Calculated properties

(11-20)-oriented EuGe$_{2}$ surface [P6/mmm], 8.8 Å film by DFT-PBE -> surface energy γ 0.52 J m-2
CdZnSSe [Pmc21], (010) surface, 21.1 Å film by PET-MAD-S 1.6+D3(BJ) (machine-learned potential) -> surface energy γ 0.56 J m-2